According to r²SCAN, a neutral native carbon interstitial (C_i) in Nb4Cr4CN3 (space group Amm2) (24-atom supercell, elemental reference states) has a formation energy of 0.95 eV. According to LDA, a neutral Ga-on-As antisite (next to 2 Ga and 2 In) in InGa2AlAs4 (space group Amm2) (64-atom cell, from the pure elements) (remark: doubtful: it includes the strain energy of another functional's geometry) has a formation energy of 1.85 eV. At the MACE-MPA-0 (machine-learned potential) level, neutral antisite tantalum on the hafnium sublattice (Ta_Hf) in HfTaVC2 (space group R3m) (35-atom supercell, elemental reference states) shows a formation energy of -0.39 eV. According to r2SCAN+SOC, a neutral vacant sodium site (Va_Na) (site 1 of 2) in NaPd3Si2 (space group Imm2) (36-atom supercell, elemental reference states) (remark: doubtful: it includes the strain energy of another functional's geometry) has a formation energy of 1.72 eV. At the HSE06 level, neutral antisite gallium on the lanthanum sublattice (Ga_La) (14-fold site) in La5Ga2Sn (space group I4/mcm) (32-atom supercell, elemental reference states) (remark: doubtful: it includes the strain energy of another functional's geometry) shows a formation energy of 0.54 eV. At the r2SCAN+D3(BJ) level, a neutral vacant selenium site (Va_Se) (site 1 of 3) in V2Se3 (space group C2/m) (supercell of 30 atoms, under vanadium-rich conditions) (remark: doubtful) shows a formation energy of 1.31 eV. At the PBEsol level, a neutral H vacancy (site 1 of 2) in Rb2H2SeO2Cl4 (space group Cmc21) (44-atom cell, from the pure elements) shows a formation energy of 3.09 eV. At the mBEEF level, a neutral N vacancy (4-fold site) in BaTiN2 (space group P4/nmm) (32-atom cell, from the pure elements) (remark: doubtful: it includes the strain energy of another functional's geometry) shows a formation energy of 3.09 eV. According to GAM, a neutral vacant vanadium site (Va_V) (site 1 of 2) in V4Mo5 (space group C2/m) (supercell of 36 atoms, under vanadium-rich conditions) (remark: doubtful: it includes the strain energy of another functional's geometry) has a formation energy of 5.04 eV. At the PET-OMat-S (machine-learned potential) level, a neutral vacant hydrogen site (Va_H) in Ca2AsH (space group Cmcm) (32-atom supercell, elemental reference states) shows a formation energy of 1.25 eV. According to r²SCAN, a neutral interstitial krypton atom (Kr_i) in KNiRhCl6 (space group P312) (27-atom supercell, elemental reference states) has a formation energy of 1.20 eV. At the r²SCAN level, a neutral K vacancy (next to 4 Au and 2 I) in K5AuI4 (space group I4/mmm) (30-atom cell, from the pure elements) shows a formation energy of 4.04 eV.